With HSE06 + one-dimensional multiphonon theory, we obtain for the sulfur–hydrogen complex (S$_{N}$–H$_{i}$) in hexagonal GaN (net magnetization 0 μB (q = +2), 1 μB (q = +1)) (remark: one charge is never the lowest (negative U); the pair isn't bound at some charges; from an extrapolated curve; such values missed their lab check badly, and real capture can be far faster) an electron capture cross section by direct multiphonon emission at 150 K for the defect in charge state +2 of 2.2e-14 cm².
Calculations on a native silicon interstitial (Si$_{i}$) in Si-I (net magnetization 0 μB (q = +2), 1 μB (q = +1)) with HSE06 + one-dimensional multiphonon theory (remark: one charge is never the lowest (negative U); from an extrapolated curve; such values missed their lab check badly, and real capture can be far faster) yield an electron capture cross section by direct multiphonon emission at 150 K for the defect in charge state +2 of 3.6e-14 cm².